Simulation summary

Compound, Symmetry, System, Functional, Remark, Result
GeBi2Sb2Te7, P-3m1, -, DFT (LDA), doubtful: the gap is so narrow that the bands may be inverted, hole effective mass (harmonic mean over directions) 0.052 mₑ
BiMgKCl6, "P312, trigonal", at p = 3 GPa, DD-RSH-CAM, -, calculated lowest direct bandgap 6.286 eV; 50th-percentile optical transition energy 11.45 eV